{"formula": "diffusion of Si along the Σ9 (221)[1-10] symmetric tilt grain boundary of fcc Ir", "xc": "GGA-PBEsol", "remark": "the same calculation in r2SCAN missed its lab check", "ΔE for moving the solute from its most stable bulk Ir site to the segregation site (negative = downhill) [eV]": -0.59}